According to DFT (PBEsol), Mo1 P3 Re1 Ta1 in P6̄ (remark: without LO-TO splitting) has a maximum zone-center phonon frequency (no LO-TO splitting) of 433 cm-1.